When Ag5Cl7 in P-1, no. 2 (nonmagnetic calculation) is calculated with HSE, the calculated Eg^dir is 0.73 eV and the ρ is 4.39 g/cm³.